## α-aluminum(III) oxide, gold on the aluminum site ($\mathrm{Au_{Al}}$), M$_{tot}$ = 1 μ_B at q = +1, M$_{tot}$ = 2 μ_B at q = 0
HISS + one-dimensional multiphonon theory with HSE06 coupling results
remark: from an extrapolated curve; other routes probably dominate; depends on where the coupling is taken; such values missed their lab check badly, and real capture can be far faster
direct multiphonon hole capture cross-section at room temperature, charge state 0: 4.4e-22 cm²

## InGaZnO$_{4}$ (indium gallium zinc oxide) (No. 10), silicon–vacancy defect pair ($\mathrm{Si_{Ga}}$–$\mathrm{V_{Ga}}$), ordered cations, spin moment of 1 μB in the -1 charge state and 0 μB in the -2 charge state, with the -1 state in a metastable geometry
r²SCAN + one-dimensional multiphonon theory with HSE06 coupling results
remark: one charge is never the lowest (negative U); such values missed their lab check badly, and real capture can be far faster
σ$_{n}$ (direct multiphonon, 300 K, q = -1): 5.6e-19 cm²

## 4H-SiC (P63mc), Mg on Si's site next to Si on C's site, on the quasi-cubic site of C and the quasi-cubic site of Si, net spin 0 μB at charge 0 and 1 μB at charge -1
DD-r²SCAN + one-dimensional multiphonon theory with HSE06 coupling results
remark: other routes probably dominate; such values missed their lab check badly, and real capture can be far faster
direct multiphonon hole capture cross-section at room temperature, charge state -1: 1e-21 cm²

## diamond cubic Si (Fd-3m), Ga on Si's site next to In on Si's site, net spin 0 μB at charge 0 and 1 μB at charge -1
DD-r²SCAN + one-dimensional multiphonon theory with HSE06 coupling results
remark: from an extrapolated curve; such values missed their lab check badly, and real capture can be far faster
σ$_{n}$ (direct multiphonon, 300 K, q = 0): 2e-17 cm²

## wurtzite ZnO (P63mc), P on O's site, net spin 0 μB at charge +1 and 1 μB at charge 0
HISS + one-dimensional multiphonon theory with HSE06 coupling results
remark: one charge is never the lowest (negative U); a lower electronic state was found; one vibration describes it poorly; other routes probably dominate; such values missed their lab check badly, and real capture can be far faster
σ$_{n}$ (direct multiphonon, 300 K, q = +1): 7.3e-22 cm²

## β-Ga2O3 (C2/m), Hf on Ga's site next to a vacancy of Ga, on the Ga site with 4 O neighbours at a mean 1.84 Å and the Ga site with 4 O neighbours at a mean 1.84 Å, net spin 1 μB at charge -1 and 0 μB at charge -2, in a metastable form at charge -1
DD-r²SCAN + one-dimensional multiphonon theory with HSE06 coupling results
remark: it has rearranged away from the named sites; one charge is never the lowest (negative U); the host also self-traps holes; from an extrapolated curve; such values missed their lab check badly, and real capture can be far faster
direct multiphonon hole capture cross-section at room temperature, charge state -2: 1.7e-15 cm²

## wurtzite GaN (P63mc), B on Ga's site next to Be on Ga's site, net spin 1 μB at charge 0 and 0 μB at charge -1
HISS + one-dimensional multiphonon theory with HSE06 coupling results
remark: the pair isn't bound at some charges; from an extrapolated curve; other routes probably dominate; such values missed their lab check badly, and real capture can be far faster
direct multiphonon hole capture cross-section at room temperature, charge state -1: 9.5e-15 cm²

## β-Si3N4 (P63/m), B on Si's site next to a vacancy of N, on the N site with 3 Si neighbours at a mean 1.73 Å, net spin 1 μB at charge +1 and 0 μB at charge 0
DD-r²SCAN + one-dimensional multiphonon theory with HSE06 coupling results
remark: one charge is never the lowest (negative U); such values missed their lab check badly, and real capture can be far faster
direct multiphonon hole capture cross-section at room temperature, charge state 0: 7.7e-16 cm²

## α-germanium, substitutional palladium dopant ($\mathrm{Pd_{Ge}}$), M$_{tot}$ = 0 μ_B at q = 0, M$_{tot}$ = 1 μ_B at q = -1
HSE06 + one-dimensional multiphonon theory results
remark: the spin is unsure; the carrier changes its orbital on the way; from an extrapolated curve; other routes probably dominate; such values missed their lab check badly, and real capture can be far faster
σ$_{n}$ (direct multiphonon, 300 K, q = 0): 3.9e-19 cm²
σ$_{n}$ (direct multiphonon, 150 K, q = 0): 2.1e-21 cm²
σ$_{n}$ (direct multiphonon, 450 K, q = 0): 3.7e-18 cm²
direct multiphonon electron capture coefficient at room temperature for the defect in charge state 0: 9.8e-12 cm³/s
E$_{a}$ of the electron capture cross section around 300 K, defect initially in charge state 0: 0.17 eV

## HfZrO$_{4}$ (hafnium zirconate) (No. 7), gold on the hafnium site ($\mathrm{Au_{Hf}}$), N↑ − N↓ equivalent to 1 μB at q = -4 and 0 μB at q = -5, higher-lying local minimum at q = -4
r²SCAN + one-dimensional multiphonon theory with HSE06 coupling results
remark: one charge is never the lowest (negative U); it has rearranged away from the named sites; an unsure charge correction; the host also self-traps holes; other routes probably dominate; such values missed their lab check badly, and real capture can be far faster
direct multiphonon hole capture cross-section at room temperature, charge state -5: 1.1e-24 cm²

## anatase TiO2 (I41/amd), Sc on Ti's site, net spin 0 μB at charge +1 and 1 μB at charge 0
HSE06 + one-dimensional multiphonon theory results
remark: the same atoms are lower as another defect; the spin is unsure; may be a broken-symmetry spin state; the host also self-traps holes; from an extrapolated curve; such values missed their lab check badly, and real capture can be far faster
direct multiphonon hole capture cross-section at room temperature, charge state 0: 2.8e-15 cm²
direct multiphonon hole capture cross-section at 150 K, charge state 0: 2.8e-15 cm²
direct multiphonon hole capture cross-section at 450 K, charge state 0: 2.9e-15 cm²
hole capture coefficient C$_{p}$ at room temperature by direct multiphonon capture, initial charge state 0: 2.7e-08 cm³/s
activation energy of the hole capture cross section near 300 K for charge state 0: 0.00 eV

## monoclinic zirconium(IV) oxide (No. 14), oxygen interstitial ($\mathrm{O_{i}}$), M$_{tot}$ = 0 μ_B at q = 0, M$_{tot}$ = 1 μ_B at q = -1
HSE06 + one-dimensional multiphonon theory results
remark: a lower electronic state was found; one charge is never the lowest (negative U); one vibration describes it poorly; from an extrapolated curve; such values missed their lab check badly, and real capture can be far faster
σ$_{n}$ (direct multiphonon, 300 K, q = 0): 5.1e-17 cm²
σ$_{n}$ (direct multiphonon, 150 K, q = 0): 3.2e-18 cm²
σ$_{n}$ (direct multiphonon, 450 K, q = 0): 2.2e-16 cm²
direct multiphonon electron capture coefficient at room temperature for the defect in charge state 0: 3.4e-10 cm³/s
E$_{a}$ of the electron capture cross section around 300 K, defect initially in charge state 0: 0.10 eV